Computed values

## C2 adsorbed on Al-terminated θ-CuAl2(001)
rev-vdW-DF2 results
remark: this method missed its lab check
ΔEf [CH4(g)/H2(g) reference]: 3.64 eV

## clean m-ZrO2(-111), surface Zr atom (bonded to 6 O, and to N of the adsorbate; 0.9 Å below the adsorbate-free surface's top heavy atom; one of 2 alike) beside intact adsorbed HfCp(NMe2)3, surface coverage 0.75 nm⁻²
r2SCAN ΔSCF on r2SCAN+rVV10 geometries results
remark: its lab check passed, but had no case like this; less sure for a transition metal in a compound
Zr 3d5/2 binding energy shift relative to the substrate peak: -0.30 eV
initial-state contribution to the Zr 3d5/2 core-level shift relative to the substrate peak: -0.26 eV
final-state term of ΔEB(Zr 3d5/2) relative to the substrate peak: -0.04 eV

## reaction 5/3 AlH3(N(CH3)3)(g) + MoCl5(g) → Mo(s) + 5/3 AlCl3(g) + 5/3 N(CH3)3(g) + 5/2 H2(g)
ωB97M-V with measured sublimation enthalpies results
remark: this method missed its lab check
ΔH_298K for the reaction: -6.10 eV

## aqueous cleavage of the In-O bond of In(OH)2(H2O)-OGa(OH)2(H2O) (a cluster model of an oxide of In, Ga, Zn or Sn, such as IGZO or ITO) by oxalic acid, plus 3 explicit H2O, etchant conc. 1 M, route beginning with attachment of the incoming group to the metal
ωB97M-V/C-PCM//B3LYP-D4 results
remark: this method missed its lab check; the change with temperature is unreliable; the metal has fewer neighbors than in many solids, so may react far more easily than its film; the metal may hold too few waters; ωB97M-V's barriers on metals are below measured ones; forms with a further bridge, which can be much lower, were left out
log10 of the pseudo-first-order Eyring rate constant per bond in s⁻¹ at 80 °C and 1 mol/L etchant: 0.8

## La- and Ta-codoped o-HfO2 (Pca2₁), La at 3.12% and Ta at 3.12% of the cation sublattice, 0 GPa, Hf30LaTaO64 quasirandom supercell, single configuration
HSE06 on r2SCAN+rVV10 geometries results
remark: not checked against measurements
calculated band gap Eg (counting any defect levels): 5.3 eV

## (0001) surface of β-Si3N4 bearing 6.0 NH2 and 6.0 NH per nm², after 4.0 NH2 per nm² were replaced by Cl, periodic surface cell, 1.50 nm² in area
r2SCAN+rVV10 results
E_HOMO of the slab's top half (vs. vacuum level): -5.83 eV
E_LUMO − E_vac for the upper half of the slab: -0.78 eV

## the gas-phase dissociative ionization e⁻ + AlCl3(NH3) → AlCl3⁺ + NH3 + 2 e⁻
PBE0-D3(BJ)//ωB97X-D3(BJ) results
remark: not checked against measurements
Eth (thermochemical, 0 K): 12.80 eV

## zinc-blende SiGe in F-43m, Tc on Si's site, an ordered alloy, net spin 1 μB at charge 0 and 0 μB at charge -1
DFT-r2SCAN results
remark: from an extrapolated curve; such barriers missed their lab check, and real ones can be far lower
classical hole-capture energy barrier from the crossing of the configuration-coordinate curves, initial charge -1: 0.18 eV

## scission of surface-bound CH3CH(C)OH into surface-bound CH3CHC and OH on Co(0001)
harmonic transition-state theory on optB88-vdW//rev-vdW-DF2 results
remark: the same calculation in rev-vdW-DF2 missed its lab check on barriers
log10(k1/s⁻¹), forward step, T = 200 °C: 7.3
log10(k1/s⁻¹), forward step, T = 300 °C: 8.4
log10(k1/s⁻¹), forward step, T = 400 °C: 9.1
log10 of the reverse rate coefficient in s⁻¹ per surface site at 300 °C, for unit coverages of the reacting species: 1.6

## gaseous NbOI3
PBE0-D3(BJ) results
molecular dipole moment: 1.32 D
HOMO energy, E_HOMO: -8.02 eV
calculated E_gap (HOMO-LUMO): 4.47 eV
zero-point vibrational energy: 14.1 kJ mol⁻¹
standard molar entropy S°_m(298 K): 403 J/(mol K)
harmonic ν̃ of the most intense IR band: 1048 cm-1

## a-TiO2 surface (4.1 OH·nm⁻²) after conversion of Mo(CO)6 to Mo(CO)5* with CO evolution, reaction Mo(CO)5* + H2 → Mo(CO)4(H2)* + CO, supercell area 1.46 nm², p_gas = 10 Pa
transition-state theory on rev-vdW-DF2//r2SCAN+rVV10 results
remark: not checked against measurements; one patch of a glass that a learned potential made; the ligand could probably leave far faster unaided
log10(r_net / s⁻¹) per site at 150 °C, competing reactions neglected: -7.6
log10(r_net / s⁻¹) per site at 250 °C, competing reactions neglected: -4.9
log10(r_net / s⁻¹) per site at 350 °C, competing reactions neglected: -3.0
log10(r_net / s⁻¹) per site at 450 °C, competing reactions neglected: -1.7

## Co at the Mo/β-Si3N4 coincidence phase boundary, (110) plane of Mo against (0001) plane of β-Si3N4, one solute atom per 1.05 nm², with Si3N4 strained 3.6% and 1.5% to fit a 15:2 surface-cell match at 19.5° rotation
DFT-PBEsol results
remark: not checked against measurements; an idealized interface, with no sites tried inside the Si3N4
E_seg,min (from a bulk Mo substitutional site, negative if bound): -1.60 eV

## gaseous CoH(CO), name: carbonylhydridocobalt
ωB97M-V//ωB97X-D3(BJ) results
remark: a ground state's spin is unsure
cation relaxation energy (E_relaxed − E_neutral geometry): -0.55 eV

## interstitial H near the SiO2/4H-SiC interfaces on both polar faces, 7.0 Å into the 4H-SiC from interface 2, the C face, (000-1), of 4H-SiC against SiO2, bonded to 1 C + 1 Si at charge +1, bonded to 4 Si at charge -1
DFT-HSE06 results
remark: one site in one model; a metastable level; this method missed its lab check
vertical 0-to--1 level measured from the valence band maximum of 4H-SiC: 1.69 eV
relaxation energy after the vertical transition from charge 0 to -1: 0.59 eV
vertical -1-to-0 level measured from the valence band maximum of 4H-SiC: 0.55 eV
relaxation energy after the vertical transition from charge -1 to 0: 0.55 eV
mass-weighted displacement ΔQ between charge states 0 and -1: 1.0 amu^½ Å

## bare TiN(100) versus amorphous Si3N4 with 4.3 NH2 and 4.3 NH per nm², initial uptake of bis(cyclopentadienyl)ruthenium after the inhibitor aniline (100 Pa; a full layer wherever it stays), precursor at 10 Pa
transition-state theory on optB88-vdW//r2SCAN+rVV10 (no better than guessing on published processes) results
remark: r2SCAN+rVV10 missed its lab check on sticking probabilities; first steps on ideal surfaces, not a film's selectivity; one patch of a glass that a learned potential made; the slab has a lower form; this approach missed its lab check on selectivity; uptake on TiN(100) may be too low
decades of uptake selectivity, TiN(100) over Si3N4, at 150 °C: -18.7
decades of uptake selectivity, TiN(100) over Si3N4, at 250 °C: -14.9
decades of uptake selectivity, TiN(100) over Si3N4, at 350 °C: -12.4

## reaction SiH2Cl2* → SiH2Cl* + Cl* on Ni/Si-terminated NiSi(111) precovered with 1.9 acac per nm², 1.54 nm² cell, acac: acetylacetonate
rev-vdW-DF2 results
Cl-Si bond length in the transition state (breaking bond): 2.37 Å
ν‡ (magnitude of the imaginary frequency, fixed slab): 49 cm-1
Bader charge on the adsorbate in the transition state (net): -0.39 e
zero-point energy correction to the forward activation energy: -0.01 eV

## gaseous Rh(allyl)3
ωB97M-V//PBE0-D3(BJ) results
ground-state spin multiplicity: 1

## Mg2Cu in Fddd, cell axes in order of increasing length a, b, c
LAK results
remark: not checked against measurements
ρλ along the a axis at constant λ: 12.2 ×10⁻¹⁶ Ω m²
(ρ₀λ)_b, constant mean free path: 14.3 ×10⁻¹⁶ Ω m²
ρλ along the c axis at constant λ: 17.6 ×10⁻¹⁶ Ω m²
product of bulk resistivity and electron mean free path, averaged over current directions, with constant mean free path: 14.4 ×10⁻¹⁶ Ω m²

## oxygen vacancy in amorphous In–Ga–Zn–O (In:Ga:Zn = 1:3:6), EF at the CBM, referenced to ½O2
HISS results
remark: a learned potential made the glass; not checked against measurements; some of its traps are shallow in r2SCAN, and may ionise in a larger cell
standard deviation of the defect formation energy across sites (q = 0): 0.32 eV

## Sn substituting for Si in free-standing monolayer MoSi2N4
DFT-HSE06 results
remark: such sites, shapes and spins missed their lab check
M_tot (spin only, q = -2): 0.0 μB
nearest-neighbor distance of the Sn atom (to N) in the -2 charge state: 2.16 Å
Bader charge of Sn for the defect in charge state -2: 1.23 e

## 6-atom In cluster on Ru(0001), with a full layer of H in fcc hollows, best structure from the search, no reaction with the substrate
RPBE results
remark: the same calculation in r2SCAN+rVV10 missed its lab check; a larger cell may hold a lower, longer shape
island binding energy per atom with respect to well-separated adatoms (> 0 if bound): -0.09 eV
detachment energy of one atom to an isolated adatom: -0.22 eV
Eb/n relative to isolated gas-phase atoms (positive = bound): 1.81 eV
fragmentation energy, N → 4 + 2 atoms, both fragments adsorbed: -0.24 eV
fragmentation energy, N → 3 + 3 atoms, both fragments adsorbed: -0.29 eV

## clean C54-TiSi2(001) surface, reaction MoCl5 → MoCl4* + Cl* at a full inhibitor layer of trimethoxy(propyl)silane (bound by Si(nPr)(OMe)3 → SiC5H13O2* + CH3O*; 1.3 per nm²), supercell area 1.57 nm², p_gas = 10 Pa
transition-state theory on r2SCAN+rVV10 results
remark: not checked against measurements; an unconfirmed saddle; other bonds change too; the inhibitors move aside, over an unknown barrier; the product can fall back, so it assumes a further step that takes 1 s; the slab has a lower form; with estimated vibrations
log10(r_net / s⁻¹) per site at 250 °C, competing reactions neglected: 3.8
log10(r_net / s⁻¹) per site at 400 °C, competing reactions neglected: 3.5
log10(r_net / s⁻¹) per site at 550 °C, competing reactions neglected: 3.2

## zinc-blende boron monophosphide in F-43m, Si on the B site, in the q = +1 charge state
DFT-r2SCAN results
silicon–phosphorus distance for the 4 closest phosphorus neighbors: 2.16 Å
longitudinal force constant ΦL(Si–P) for the 4 P atoms nearest to Si: 14.2 eV/Å²

## pair of neutral Na and Ag atoms in vacuum, lowest-lying state found, unrestricted orbitals
scalar-relativistic r2SCAN results
⟨S**2⟩ at r = 0.2 Å: 2.02
⟨S**2⟩ at r = 0.25 Å: 2.02
⟨S**2⟩ at r = 0.3 Å: 2.01
⟨S**2⟩ at r = 0.35 Å: 2.01
⟨S**2⟩ at r = 0.4 Å: 2.20
⟨S**2⟩ at r = 0.45 Å: 2.01

## the reaction CN* → C* + N* on Rh(211)
harmonic transition-state theory on r2SCAN+rVV10//rev-vdW-DF2 results
remark: the same calculation in rev-vdW-DF2 missed its lab check on barriers; the slab's lower magnetic state isn't used
log10(k1/s⁻¹), forward step, T = 200 °C: -4.7
log10(k1/s⁻¹), forward step, T = 300 °C: -1.6
log10(k1/s⁻¹), forward step, T = 400 °C: 0.6
log10 of the reverse rate coefficient in s⁻¹ per surface site at 300 °C, for unit coverages of the reacting species: -2.9

## amorphous SiO2 with 4.1 OH/nm², reaction O-[C3H9Si]* + Hf(NEtMe)4 → O-Hf(NEtMe)3* + [C3H9Si]NEtMe (Hf(NEtMe)4 = tetrakis(ethylmethylamido)hafnium) at a full inhibitor layer of (dimethylamino)trimethylsilane (bound by SiMe3(NMe2) + H* → SiC3H9* + C2H7N; 2.8 per nm²), less one molecule per cell,, 1.45 nm² of surface per supercell
ωB97M-V//r2SCAN+rVV10 results
remark: not checked against measurements; one patch of a glass that a learned potential made; the slab has a lower form
transition-state level, with the zero of energy at the separated reactants: 1.09 eV
energy barrier with respect to the adsorbed state: 2.03 eV
energy of the adsorbed products relative to the separated reactants: -0.49 eV

## dissociative electron capture by gaseous WClBr3 to give WClBr2 + Br⁻
PBE0-D3(BJ)//ωB97X-D3(BJ) results
remark: not checked against measurements
Eth (thermochemical, 0 K): 0.03 eV

## amorphous Ga-Zn mixed oxide with a molar Ga-to-Zn ratio of 5:1, Ga atom (with a share of the trapped electrons; neighbours O at 1.91, 1.96 and 1.99 Å; nearest metal Ga at 2.80 Å; 1.75 Å from the defect) at an O vacancy (charge 0; the missing O was bonded to 2 Ga and 2 Zn; nearest metals Ga at 1.5 Å, Ga at 1.7 Å, Zn at 2.5 Å, Zn at 2.6 Å and Ga at 3.3 Å)
DFT-r2SCAN results
remark: not checked against measurements; a learned potential made the glass; with the core hole its sign may differ
Ga 1s binding energy shift in the initial-state approximation, relative to the Ga mean in the pristine film: 0.65 eV
Ga 1s binding energy shift in the initial-state approximation, relative to the same atom without the defect: 0.11 eV

## CoSi2(111) without adsorbates, its outer trilayer consisting of one Co plane between two Si planes, Si atom (in C4H12NSi; bonded to 2 H and N, and to Co of the surface) of reacted SiH3(NEt2) (split into C4H12NSi (on Co and Si) and H (on Co and Si)), surface coverage 0.91 nm⁻²
PBEsol ΔSCF on r2SCAN+rVV10 geometries results
remark: its lab check passed, but had no case like this; other products may be lower
binding energy of the Si 2p3/2 photoemission line (zero at the Fermi level, calibrated using one measured line): 100.19 eV
Si 2p3/2 binding energy shift relative to the substrate peak: 0.62 eV

## low-density amorphous InGaZnO4 (5.53 g/cm³), O atom (bonded to 3 In and 1 Zn; 3.19 Å from the defect) at an O vacancy holding one H (charge +1; as H on metal; the missing O was bonded to 1 In, 1 Ga and 1 Zn; nearest metals Zn at 1.9 Å, In at 2.1 Å, Ga at 2.7 Å, Zn at 3.4 Å and Zn at 3.4 Å)
DFT-r2SCAN results
remark: such values missed their lab check; a learned potential made the glass; includes a lasting rearrangement of the glass
¹⁷O NMR quadrupolar coupling parameter C_Q: 1.38 MHz
ηQ: 0.86

## otherwise H-terminated Si0.25Ge0.75(001)-(2×1), band of the antisymmetric deformation of GeH3 bonded to Si (4 modes per cell) at the reacting site after the step Ge2H6(g) → GeH3* + GeH3* (at the two atoms of one dimer (bare Si and bare Si)), computational cell 2.5 nm² in area
DFT-PBEsol results
remark: not checked against measurements; the product may have lower forms; rough, from few k-points
IR band intensity per simulation cell (sum over both field directions parallel to the surface): 240 km/mol

## the gas-phase reaction SeMeCl → SeCl + Me
r2SCAN-D4//PBE0-D3(BJ) results
bond dissociation enthalpy (BDE) at 298 K: 239.7 kJ mol⁻¹